We ran hybrid DFT (HSE06) on CaY2O4 (space group Fd-3m) (remark: the crystal is unstable) and found that its negative of the reaction energy with ice is 0.80 eV per molecule.
We ran DFT (r2SCAN) on Sr4CaO5 (space group R-3m) (remark: the crystal is unstable) and found that its negative of the reaction energy with ice is 0.82 eV per molecule.
We ran DFT (r2SCAN) on CF-type monocalcium aluminate (remark: the crystal is unstable) and found that its negative of the reaction energy with ice is 0.72 eV per molecule.
We ran DFT (r2SCAN) on Al4SiO8 (space group P-1) (remark: the crystal is unstable) and found that its negative of the reaction energy with ice is 0.91 eV per molecule.
We ran DFT (r2SCAN) on ZrSiO4 (space group I41/amd) and found that its negative of the reaction energy with ice is 0.00 eV per molecule and its first-step gravimetric water uptake from ice, relative to the starting solid is 0.00 %.
When Sr2La2O5 (space group C2/m) is calculated with DFT (r2SCAN) (remark: the crystal is unstable), the negative of the reaction energy with ice is 1.40 eV per molecule.
We ran r2SCAN+U on SrV3O7 (space group Pmmn) (remark: the crystal is unstable) and found that its negative of the reaction energy with ice is 0.98 eV per molecule.
When CaFe2O4-type magnesium aluminum oxide is calculated with DFT (r2SCAN) (remark: the crystal is unstable), the negative of the reaction energy with ice is 0.46 eV per molecule.